Calculated properties

crystal	case	theory	remark	log10 θ_mol,eq (fractional, non-reactive) at 250 °C
amorphous SiO2 with 4.1 OH per nm²	bis(ethylbenzene)molybdenum adsorbed on a full inhibitor layer of bis(dimethylamino)dimethylsilane (bound by SiMe2(NMe2)2 + H* → SiC4H12N* + C2H7N; 2.1 per nm²), 1.45 nm² cell, gas at 10 Pa	transition-state theory on rev-vdW-DF2//r2SCAN+rVV10	not checked against measurements; one patch of a glass that a learned potential made; the slab has a lower form; with estimated vibrations	-9.5